Computed values

formula	system	functional	remark	binding energy (positive if bound) relative to 2 separate atoms of interstitial H 4.1 Å into the amorphous SiO2 (Fermi level at mid-gap of amorphous InGaZnO4) [eV]
an O vacancy with added 2 H near the interface of amorphous SiO2 on amorphous InGaZnO4	0.8 Å into the amorphous InGaZnO4 from interface 1	HSE06	one site in one model; a lower structure may be missing; the passivant doesn't stay bonded at the defect; binding against interstitial H probably comes from the glass's unlike sites, not an attraction; includes a wider rearrangement of the stack; an unsure charge correction; its depth differs with its charge; not checked against measurements	2.06